Nb6Ni7, (10-11) thin film, about 8 Å thick | BEEF-vdW | work function: 4.33 eV
Sr2Mn3As2O2 (I4/mmm), (100) surface, 3.9 Å film | DFT-HSE06 | work function: 2.61 eV
Sc3Se2S (Immm), (100) surface, 3.7 Å film | DFT-PBEsol | work function: 3.31 eV
tetragonal MnAl4 (I4/m, tetragonal), (110)-oriented surface, 13.2 Å film | TASK (remark: doubtful) | work function: 4.07 eV
orthorhombic NbNiTe5 (Cmcm, orthorhombic), ultrathin sheet, 2 layers | HSEsol | work function: 4.95 eV
monoclinic Sr5Ga2 (C2/c, monoclinic), (001)-oriented surface, 4.0 Å film | DFT-r2SCAN | work function: 2.52 eV
ScHf2Zn9, (100) thin film, about 8 Å thick (on the ordered crystal's own axes), with Ga for the outermost Zn | DFT-HSE06 | work function: 4.13 eV
orthorhombic Zr2Zn3 (Fdd2, orthorhombic), (100)-oriented surface, 6.9 Å film | DFT-r2SCAN | work function: 3.71 eV
orthorhombic Pt5AgZn6 (Cmmm, orthorhombic), (010)-oriented surface, 12.0 Å film | WC | work function: 4.69 eV
monoclinic Cu2ZrTe3 (C2/m, monoclinic), (001)-oriented surface, 14.3 Å film | DFT-PBEsol | work function: 4.21 eV
BaSr2Cu, (11-20) thin film, about 9 Å thick (on the ordered crystal's own axes) | DFT-r2SCAN | work function: 2.48 eV
wilkmanite (Ni3Se4) (C2/m), (001) surface, 5.3 Å film | DFT-PBEsol | work function: 5.18 eV
Ti3GaN (P4/mbm), (101) surface, 13.5 Å film | optPBE-vdW | work function: 3.60 eV
CaRhSn2 (Cmcm), (001) surface, 11.2 Å film | r2SCAN+SOC | work function: 4.12 eV
TiNb2Mo (Fm-3m), (110) surface, 11.3 Å film | SG4 | work function: 4.45 eV
NbAu4 (I4/m), (100) surface, 9.6 Å film | MS-PBEl | work function: 4.94 eV
Pd2AuCu2, (001) film, about 9 Å thick ({110} on the underlying tetragonal axes), with Zn for the outermost Pd | DFT-PBEsol | work function: 4.23 eV
monoclinic Ni2AuAgSn4 (C2/m, monoclinic), (010)-oriented surface, 8.2 Å film | r2SCAN+rVV10 | work function: 4.67 eV
tetragonal ScAgAs2 (P4/nmm, tetragonal), (100)-oriented surface, 9.6 Å film | HSEsol | work function: 4.69 eV
trigonal ScAu2Zn2Ga (P-3m1, trigonal), (10-10)-oriented surface, 11.6 Å film | DFT-HSE06 | work function: 4.46 eV
tetragonal TaIr (I4_1/amd, tetragonal), (001)-oriented surface, 10.4 Å film | mBEEF | work function: 4.47 eV
orthorhombic Fe5Pt4Ni (Pmmm, orthorhombic), (110)-oriented surface, 8.6 Å film | DFT-PBEsol | work function: 5.13 eV
orthorhombic HfZr2N (Immm, orthorhombic), (100)-oriented surface, 9.9 Å film | DFT-PBEsol | work function: 3.00 eV
V-phase Sc2AlSi2, (100)-oriented surface, 13.1 Å film | TM | work function: 3.57 eV
tetragonal Ba2NiO4 (I4/mmm, tetragonal), (001)-oriented surface, 12.9 Å film | OFR2 | work function: 2.87 eV
Co3Pt2Al, (110) thin film, about 8 Å thick ({110} on the underlying tetragonal axes), with Mn for the outermost Al | DFT-r2SCAN | work function: 4.77 eV
tetragonal Ta2Mo (I4/mmm, tetragonal), (110)-oriented surface, 4.5 Å film | DFT (LDA) | work function: 4.39 eV
triclinic Ag5In4 (P-1, triclinic), (010)-oriented surface, 9.1 Å film | r2SCAN+D3(BJ) | work function: 4.25 eV
hexagonal ZrTiB4 (P6/mmm, hexagonal), (11-20)-oriented surface, 9.3 Å film | DFT-PBEsol | work function: 4.27 eV
TiMoC, (11-20) film, about 8 Å thick, with Zr for the outermost Ti | DFT-r2SCAN | work function: 3.06 eV
monoclinic cerium diphosphide (P2_1/c, monoclinic), (010)-oriented surface, 6.2 Å film | DFT-PBEsol | work function: 3.40 eV
CaLaPdAu, (110) thin film, about 10 Å thick, with Ag for the outermost Au | DFT-PBEsol | work function: 2.79 eV